amorphous InGaZnO4 generated with a cooling rate of 270 K/ps, O atom (neighbours Ga at 1.89 Å (which has 4 O), Ga at 1.92 Å (4 O), In at 2.37 Å (6 O), In at 2.38 Å (4 O); 2.63 Å from the defect) at an O vacancy (charge +1; the missing O was bonded to 2 In and 1 Ga; nearest metals In at 2.0 Å, In at 2.1 Å, Ga at 2.3 Å, Ga at 3.5 Å and In at 3.8 Å); r2SCAN (remark: a learned potential made the glass; this form is never the stable one in HSE06); net s spin on the atom (in its PAW sphere) 0.007 electrons; net p spin on the atom (in its PAW sphere) 0.048 electrons